Calculated properties

intermetallic LuNi (Pnma) | r2SCAN | second-order elastic constant C$_{44}$: 44.5 GPa | second-order elastic constant C$_{55}$: 35.3 GPa | second-order elastic constant C$_{66}$: 37.0 GPa
barium fluoride (BaF$_{3}$) (R-3m) | r2SCAN | second-order elastic constant C$_{11}$: 121 GPa | second-order elastic constant C$_{12}$: 51.7 GPa | second-order elastic constant C$_{13}$: 31.7 GPa | second-order elastic constant C$_{33}$: 151 GPa | second-order elastic constant C$_{44}$: 24.6 GPa | second-order elastic constant C$_{14}$: 17.7 GPa
intermetallic VRhSn (F-43m) | r2SCAN | second-order elastic constant C$_{11}$: 231 GPa | second-order elastic constant C$_{12}$: 128 GPa | second-order elastic constant C$_{44}$: 50.7 GPa
niobium sulfide (Nb$_{3}$S) (I-42m) | r2SCAN | second-order elastic constant C$_{11}$: 292 GPa | second-order elastic constant C$_{12}$: 143 GPa | second-order elastic constant C$_{13}$: 143 GPa | second-order elastic constant C$_{33}$: 342 GPa | second-order elastic constant C$_{44}$: 84.6 GPa | second-order elastic constant C$_{66}$: 102 GPa